Calculated properties

When Cu5NiSn2 in Amm2 is calculated with DFT-PBEsol, the lattice constant a is 4.251 Å, the lattice constant b is 5.394 Å, the lattice constant c is 9.473 Å, the density is 9.384 g/cm³, the mean distance to the nearest neighbour is 2.573 Å and the shortest distance from Cu to its first shell of neighbours is 2.525 Å.